First-principles data

With r²SCAN+rVV10, we obtain for Bi(0001) on BaO(001) (rock salt structure) (remark: this method failed a lab check: a work of adhesion's change between two substrates) a reversible work per unit area to separate the interface into two free surfaces of 0.41 J m-2, an effective work of adhesion min(W_sep, 2γ_metal) of 0.41 J m-2 and an angle of contact of 71 °.
Calculations on SiO2(110) (I-42d) grown on HfO2(100) (Pca21) with r²SCAN+rVV10 yield a work per unit area to separate the interface into two free surfaces of 3.22 J m-2, a shortest interatomic distance across the interface of 1.64 Å and an interfacial dipole energy of 1.32 eV.
Calculations on P42/n Zr3Si(100) on R-3m RbLaO2(10-14) with r²SCAN+rVV10 (remark: this method failed a lab check: work of separation) yield a work per unit area to separate the interface into two free surfaces of 1.47 J m-2.
Calculations on F-43m VFeSb(110) on I4mm BaSrTi2O6(100) [perovskite (110)] with r²SCAN+rVV10 yield a work per unit area to separate the interface into two free surfaces of 1.97 J m-2, a shortest interatomic distance across the interface of 1.82 Å and an interfacial dipole energy of 0.73 eV.
With r²SCAN+rVV10, we obtain for GaN(110) (F-43m) grown on ZnSnO3(11-20) (R3c) a work per unit area to separate the interface into two free surfaces of 2.41 J m-2, a shortest interatomic distance across the interface of 1.85 Å and an interfacial dipole energy of -1.22 eV.
With r²SCAN+rVV10, we obtain for MoP(0001) (P-6m2) grown on Y2MoO6(110) (C2/c) (remark: this method failed a lab check: work of separation) a work per unit area to separate the interface into two free surfaces of 1.96 J m-2.
Calculations on AlN(10-10) (P63mc) grown on SnO2(100) (P42/mnm) with r²SCAN+rVV10 yield a work per unit area to separate the interface into two free surfaces of 2.79 J m-2, a shortest interatomic distance across the interface of 1.82 Å and an interfacial dipole energy of -1.98 eV.
Calculations on CaAl4O7(110) (C2/c) grown on Y2Si2O7(110) (C2/m) with r²SCAN+rVV10 yield a work per unit area to separate the interface into two free surfaces of 1.71 J m-2, a shortest interatomic distance across the interface of 1.77 Å and an interfacial dipole energy of -0.32 eV.
With r²SCAN+rVV10, we obtain for B4C(010) (Cm) grown on InGaSb2(100) (P-4m2) [zincblende (110)] a work per unit area to separate the interface into two free surfaces of 2.47 J m-2, a shortest interatomic distance across the interface of 2.03 Å and an interfacial dipole energy of -0.41 eV.
With r²SCAN+rVV10, we obtain for P-4m2 AlInAs2(100) [zincblende (110)] on P21/m TiS3(001) a work per unit area to separate the interface into two free surfaces of 0.40 J m-2, a shortest interatomic distance across the interface of 2.28 Å and an interfacial dipole energy of -0.87 eV.
Calculations on VB2(10-12) (P6/mmm) grown on AgAlO2(10-10) (P63/mmc) with r²SCAN+rVV10 (remark: this method failed a lab check: work of separation) yield a work per unit area to separate the interface into two free surfaces of 2.46 J m-2.
Calculations on NdScO3(001) (Pnma) grown on YScO3(001) (Pnma) with r²SCAN+rVV10 yield a work per unit area to separate the interface into two free surfaces of 3.38 J m-2, a shortest interatomic distance across the interface of 2.07 Å and an interfacial dipole energy of -0.30 eV.